Simulation summary

tetragonal BeHg4Te5 [I-4] by OFR2 (remark: doubtful: it includes the strain energy of another functional's geometry) -> ΔEf -0.21 eV per atom